Computed values

Task: estimate the DFT-PBE result for ZnCdO2 in No. 115 (remark: doubtful: it includes the strain energy of another functional's geometry).
Answer: energy of formation -1.17 eV per atom